Computed values

HSE06 hybrid DFT gives P_Cd in ordered Mg0.75Cd0.25Te (P-43m, No. 215) (alloy with an ordered atomic arrangement) a minimum P–Mg interatomic distance in charge state -1 of 2.48 Å, a P displacement from the ideal lattice site, charge state -1 of 2.76 Å, a minimum P–Mg interatomic distance in charge state -2 of 2.47 Å and a P displacement from the ideal lattice site, charge state -2 of 2.59 Å.